Calculations on Cs2ZrCl6 (cesium zirconium chloride) [P-3m1] with r2SCAN (remark: doubtful: two programs disagree under PBEsol) yield a hole mass (harmonic mean over directions) of 2.779 m_e.

With r²SCAN+D3(BJ)-ATM, we obtain for ordered Al0.5In0.5NbO4 [P2] (remark: doubtful) a hole mass (harmonic mean over directions) of 1.819 m_e.

Calculations on YLa3S8 [P1] with r2SCAN yield a hole mass (harmonic mean over directions) of 1.164 m_e, a shear modulus (Hill average) of 22.12 GPa, a Young's modulus (Hill average) of 59.76 GPa, a Poisson's ratio (Hill average) of 0.351 and a longitudinal speed of sound in a polycrystal of 4.846 km/s.

With r2SCAN, we obtain for ordered AlP0.8As0.2 [I-4m2] a hole mass (harmonic mean over directions) of 0.382 m_e.

Calculations on ordered Ca0.8Ba0.2Te [I4/mmm] with r²SCAN+rVV10 yield a hole mass (harmonic mean over directions) of 0.361 m_e.

With mBEEF, we obtain for K2CsBr3 [P-3m1] a hole mass (harmonic mean over directions) of 1.850 m_e.

Calculations on ordered CdSn0.5Si0.5As2 [I-4] with r2SCAN yield a hole mass (harmonic mean over directions) of 0.117 m_e.

With rev-vdW-DF2, we obtain for Sn4SrSe5 [Immm] (remark: doubtful: the gap is so narrow that the bands may be inverted) a hole mass (harmonic mean over directions) of 0.100 m_e.

With r2SCAN, we obtain for AgNaO2 [C2/c] a hole mass (harmonic mean over directions) of 2.555 m_e.

Calculations on CdZn4SSe4 [R3m] with LDA yield a hole mass (harmonic mean over directions) of 0.269 m_e.

Calculations on AlAgSiTe4 [I-4] with LDA yield a hole mass (harmonic mean over directions) of 0.236 m_e.

Calculations on K2TeBr4 [I4/mmm] with BEEF-vdW (remark: doubtful) yield a hole mass (harmonic mean over directions) of 5.590 m_e.

With AM05, we obtain for Ga2CaSiN4 [I-42m] a hole mass (harmonic mean over directions) of 1.041 m_e.

With r²SCAN+D3(BJ), we obtain for HgYO6I [P312] a hole mass (harmonic mean over directions) of 2.353 m_e.

Calculations on Al6GaSb7 [I-4m2] with r²SCAN+rVV10 yield a hole mass (harmonic mean over directions) of 0.225 m_e.

With N12, we obtain for ordered CdSnS1.5Se0.5 [Cm] (remark: doubtful) a hole mass (harmonic mean over directions) of 0.800 m_e.

Calculations on ordered K0.5Na0.5CaFBr2 [Amm2] with r²SCAN+D4 (remark: doubtful) yield a hole mass (harmonic mean over directions) of 4.136 m_e.

Calculations on KRb3Tl4S4 [P3m1] with LDA yield a hole mass (harmonic mean over directions) of 0.941 m_e and an energy of mixing from RbTlS and KTlS in the P3m1 structure of 0.610 meV/atom.

Calculations on Ag3SbS2Se2 [C2] with r2SCAN (remark: doubtful: the gap is so narrow that the bands may be inverted) yield a hole mass (harmonic mean over directions) of 0.490 m_e.

Calculations on TlGaSrS4 [P4/nbm] with r2SCAN yield a hole mass (harmonic mean over directions) of 1.052 m_e.

Calculations on Ca3Se2Te [P-3m1] with N12 yield a hole mass (harmonic mean over directions) of 0.400 m_e, a shear modulus (Hill average) of 30.09 GPa, a Young's modulus (Hill average) of 73.95 GPa, an elastic constant C11 of 83.12 GPa and an elastic constant C12 of 23.77 GPa.

Calculations on CrTiSi3C5 [P3m1] with r2SCAN (remark: doubtful) yield a hole mass (harmonic mean over directions) of 0.523 m_e.

Calculations on ordered NaIn0.5Al0.5S2 [I-4] with PBEsol yield a hole mass (harmonic mean over directions) of 0.738 m_e, a shear modulus (Hill average) of 10.73 GPa, a Young's modulus (Hill average) of 28.96 GPa, an elastic constant C11 of 69.08 GPa, an elastic constant C12 of 28.40 GPa and an elastic constant C13 of 30.33 GPa.

With PBEsol, we obtain for CuAl2Se3Cl [Cm] (remark: doubtful) a hole mass (harmonic mean over directions) of 0.815 m_e.